First-principles data

rock salt-type GaN:Mg,Ti (16.7% Mg, 16.7% Ti, relative to all cations), 0 GPa, Ga32Mg8Ti8N48 quasirandom supercell, single configuration by HSE06 on r2SCAN+rVV10 geometries (remark: the same calculation in r2SCAN+rVV10 missed its lab check) -> relative energy (wurtzite phase = 0) 497.6 meV per formula unit
single Ru adatom on Mo(110) with Ag in a quarter of its top layer by GGA-PBEsol (remark: the same calculation in r2SCAN+rVV10 missed its lab check on metal adatoms; the adatom is metastable, as it's lower once it enters or rearranges the surface; the added element's arrangement is assumed) -> E_b of the adatom relative to the free atom (negative = bound) -7.153 eV
Si-rich antiphase boundary on (0 0 1) with displacement vector 1/3[0 0 -1] in C11b WSi2 by r2SCAN + Landauer transport (remark: this method missed its lab check on pure metals' clean boundaries; sensitive to the cell, as the crystal has few channels) -> specific resistance 3.14 fΩ m², R̄ 29.9 %, Landauer conductance divided by cross-sectional area 0.09512 ×10¹⁵ S/m²
H-covered Si(001)-(2×1) with rebonded SB step edges, apart from the reacting sites, reaction SiH3Cl(g) → SiH3* + Cl* (dissociative adsorption) at the two atoms of the upper terrace's last dimer (bare Si and bare Si), cell cross-section 4.73 nm² parallel to the surface by RPBE//r2SCAN+rVV10 (remark: r2SCAN+rVV10 missed its lab check on barriers) -> energy barrier measured from the adsorbed state 0.15 eV, E_TS relative to separated reactants 0.24 eV, reverse barrier 2.04 eV, overall activation energy, largest rise from any state to a later one 0.24 eV
amorphous SiO2, reaction Si-O + H2O → Si-OH + H-O of one molecule with one Si-O bond, at one 1.63 Å bond picked as typical, with the attacked Si bonded to 4 O, and the leaving O to 2 Si at an angle of 142° to the bond by r2SCAN+rVV10 (remark: a learned potential made the glass) -> zero-point energy correction to the pre-reaction complex energy (relative to the free gas and the empty glass) 0.06 eV, ΔE_ZPE for the reaction (starting from the free gas and the empty glass) 0.11 eV
diamond (carbon), Co_i defect, defect charge of -1 by GGA-PBEsol (remark: from a small supercell, whose images affect the defect strongly) -> on-site spring constant k_min of cobalt in the most compliant direction 24.3 eV/Å², on-site force constant of Co along the intermediate principal axis 53.8 eV/Å², Co self-force constant along the stiffest principal axis 53.8 eV/Å²
the first transition state in the aqueous cleavage of the Si-O bond of Si(OH)3-OAs(OH)2 (a cluster model of arsenic-doped oxide) by H3PO4, 3 further explicit waters, etchant at 1 mol/L, associative path; at this point: Si-O forms by ωB97M-V/SMD//B3LYP-D4 -> WBI of the Si–O bond to the leaving group 0.69, net atomic charge of the silicon centre from intrinsic atomic orbitals 1.88 e, IAO charge q(O) of the leaving atom -0.95 e, WBI of the forming Si–O bond 0.27
GaP [F-43m], Sn on P's site at the intrinsic stacking fault on (111), charge -1 by r2SCAN (VASP) -> QTAIM charge of Sn in the site adjacent to the fault plane -0.1 e, closest tin–gallium contact at the position nearest the plane of the fault 2.506 Å, off-center displacement of Sn at the site closest to the fault plane 0.02 Å, Q_Bader(Sn), far from the fault -0.1 e, distance from Sn to its nearest Ga neighbor in the bulk-like region far from the fault 2.499 Å, off-center displacement of Sn far from the fault 0.00 Å
melt-quenched amorphous InGaZnO4 (quench rate 270 K/ps), In atom (bonded to 6 O at 2.10 to 2.26 Å), quenched sample no. 7, free of defects by r2SCAN with semicore states (remark: such values missed their lab check, which had only other elements; a learned potential made the glass) -> indium-115 quadrupolar coupling C_Q 217 MHz
gas-phase reaction SiH(CH3)3 + N2H4 → SiH(CH3)2(NHNH2) + CH4 by r2SCAN-D4//ωB97X-D3(BJ) (remark: the same calculation in ωB97M-V missed its lab check on activation energies) -> activation enthalpy ΔH‡ at 298 K for the singlet pathway from isolated reactants 177.3 kJ/mol
cubic wolfram [Im-3m, cubic], substitutional La on the W site at the maximum of the generalized stacking fault energy (GSFE) curve for 1/2[11-1] slip on the (112) plane by r²SCAN -> QTAIM charge of La in the site adjacent to the fault plane 0.67 e, nearest-neighbour distance of La at the site closest to the fault plane 2.781 Å, Q_Bader(La), far from the fault 0.44 e, La nearest-neighbour distance far from the fault plane 2.785 Å, V_rel (far from the fault) 7.8 Å3
the reaction SiFCH3* → CH3* + SiF* on Ru(0001) by r2SCAN+rVV10//rev-vdW-DF2 (remark: not checked against measurements) -> reaction energy with each species adsorbed separately -0.54 eV